Calculated properties

Within HSE06, an Au–Fe defect pair (Au(Si)–Feᵢ) in diamond cubic silicon (space group Fd3̄m) (charge 0, spin 3/2, about Cs symmetry, nucleus: Si with 4 Si at 2.34 to 2.40 Å and 1 Fe at 2.61 Å, 2.61 Å from the atom with the most spin) is found to have an atomic spin population (Voronoi partitioning) of 0.027 electrons, a s contribution to the site's PAW-sphere spin magnetisation of 0.003 electrons, a l = 1 component of the spin population in the atom's PAW sphere of 0.014 electrons and a d contribution to the site's PAW-sphere spin magnetisation of -0.001 electrons.
A surface Hf atom (bonded to 6 O, and to F of the adsorbate; 1.2 Å below the adsorbate-free surface's top heavy atom) beside reacted XeF2 (split into Xe (on Hf) and 2 × F (on Hf)) on bare, unpassivated (001) surface of the monoclinic polymorph of HfO₂ (coverage 0.95 × 10¹⁴ cm⁻²) was studied in r2SCAN ΔSCF on r2SCAN+rVV10 geometries (remark: its lab check passed, but had no case like this; the surface is metastable, as it has a lower form; its calibration, in a metal, may not carry over; other products may be lower; less sure for a transition metal in a compound), where its EB(Hf 4f7/2) (adsorbate-free surface E_vac = 0, calibrated to one experimental line) equals 22.10 eV.